Calculated properties

Compound  System  Method  Remark  Result
a-InGaO (In:Ga = 3:1)  In atom (bonded to 6 O; to 5 O without the defect; 2.69 Å from the defect) at interstitial H (charge -1; as a hydroxyl; nearest metals In at 2.7 Å, In at 2.7 Å, In at 2.7 Å, In at 2.8 Å and In at 2.9 Å)  LAK on r²SCAN geometries  such values missed their lab check, which had only other elements; a learned potential made the glass; it may ionize in a larger cell; metals trap two of the electrons, and in HSE06 such forms are almost never as stable as charge +1  indium-115 quadrupolar coupling C_Q 101 MHz
amorphous InGaZnO4 of low density (5.53 g/cm³)  In atom (bonded to 5 O; 3.34 Å from the defect) at interstitial H (charge -1; as a hydroxyl; nearest metals Zn at 2.6 Å, In at 2.8 Å, Ga at 2.9 Å, Ga at 2.9 Å and In at 3.1 Å)  HSE06 on r²SCAN geometries  such values missed their lab check, which had only other elements; a learned potential made the glass; it may ionize in a larger cell; metals trap two of the electrons, and in HSE06 such forms are almost never as stable as charge +1  indium-115 quadrupolar coupling C_Q -362 MHz
a-InGaZnO (In:Ga:Zn = 3:1:1)  In atom (bonded to 5 O; 2.92 Å from the defect) at an O vacancy holding two H (charge +2; as one H on metal and a hydroxyl; the missing O was bonded to 1 In and 3 Zn; nearest metals In at 2.0 Å, Zn at 2.1 Å, Zn at 2.3 Å, Zn at 2.8 Å and Zn at 3.1 Å)  LAK on r²SCAN geometries  such values missed their lab check, which had only other elements; a learned potential made the glass  indium-115 quadrupolar coupling C_Q 231 MHz
a-InZnO (In:Zn = 1:1)  In atom (bonded to 6 O; 3.15 Å from the defect) at interstitial H (charge +1; as a hydroxyl; nearest metals In at 2.5 Å, In at 2.6 Å, In at 2.9 Å, In at 3.2 Å and Zn at 3.2 Å)  HSE06 on r²SCAN geometries  such values missed their lab check, which had only other elements; a learned potential made the glass; includes a lasting rearrangement of the glass  indium-115 quadrupolar coupling C_Q 246 MHz
a-InGaZnO (In:Ga:Zn = 1:1:4)  In atom (bonded to 6 O at 2.06 to 2.55 Å), defect-free, melt-quenched sample 3  r2SCAN meta-GGA  such values missed their lab check, which had only other elements; a learned potential made the glass; the sign means little, as η is near 1  indium-115 quadrupolar coupling C_Q -232 MHz; EFG asymmetry parameter η 0.98
a-InGaZnO (In:Ga:Zn = 10:1:1)  In atom (bonded to 5 O; 3.59 Å from the defect) at an O vacancy holding one H (charge +1; as H on metal; the missing O was bonded to 3 In; nearest metals In at 1.9 Å, In at 2.2 Å, In at 2.8 Å, In at 3.3 Å and In at 3.6 Å)  LAK on r²SCAN geometries  such values missed their lab check, which had only other elements; a learned potential made the glass  indium-115 quadrupolar coupling C_Q 160 MHz
a-InZnO (In:Zn = 5:1)  In atom (bonded to 5 O at 2.04 to 2.35 Å), defect-free, melt-quenched sample 2  LAK on r²SCAN geometries  such values missed their lab check, which had only other elements; a learned potential made the glass  indium-115 quadrupolar coupling C_Q 265 MHz
a-InZnO (In:Zn = 1:3)  In atom (bonded to 4 O; to 5 O without the defect; 2.65 Å from the defect) at an O vacancy holding one H (charge +1; as H on metal; the missing O was bonded to 1 In and 3 Zn; nearest metals Zn at 1.9 Å, Zn at 1.9 Å, Zn at 2.5 Å, In at 2.7 Å and In at 3.3 Å)  HSE06 on r²SCAN geometries  such values missed their lab check, which had only other elements; a learned potential made the glass; the structure isn't a minimum in HSE06  indium-115 quadrupolar coupling C_Q -258 MHz
a-InGaZnO (In:Ga:Zn = 3:1:2)  In atom (bonded to 5 O; 3.02 Å from the defect) at an O vacancy holding two H (charge +2; as one H on metal and a hydroxyl; the missing O was bonded to 4 In; nearest metals In at 2.0 Å, In at 2.2 Å, In at 2.3 Å, In at 2.5 Å and Ga at 3.5 Å)  r2SCAN meta-GGA  such values missed their lab check, which had only other elements; a learned potential made the glass; includes a lasting rearrangement of the glass; the sign means little, as η is near 1  indium-115 quadrupolar coupling C_Q 135 MHz; EFG asymmetry parameter η 0.95
a-InGaZnO (In:Ga:Zn = 4:1:1)  In atom (bonded to 6 O at 2.05 to 2.63 Å), defect-free, melt-quenched sample 2  HSE06 on r²SCAN geometries  such values missed their lab check, which had only other elements; a learned potential made the glass  indium-115 quadrupolar coupling C_Q 384 MHz
amorphous In-Ga-Zn oxide (In:Ga:Zn = 4:2:3)  In atom (bonded to 5 O; 3.83 Å from the defect) at an O vacancy holding one H (charge +1; as H on metal; the missing O was bonded to 1 In, 1 Ga and 1 Zn; nearest metals Ga at 1.8 Å, In at 2.1 Å, Zn at 2.4 Å, In at 3.2 Å and Zn at 3.3 Å)  HSE06 on r²SCAN geometries  such values missed their lab check, which had only other elements; a learned potential made the glass  indium-115 quadrupolar coupling C_Q 224 MHz
a-InGaZnO (In:Ga:Zn = 3:2:1)  In atom (bonded to 5 O at 2.03 to 2.36 Å), defect-free, melt-quenched sample 1  HSE06 on r²SCAN geometries  such values missed their lab check, which had only other elements; a learned potential made the glass  indium-115 quadrupolar coupling C_Q -410 MHz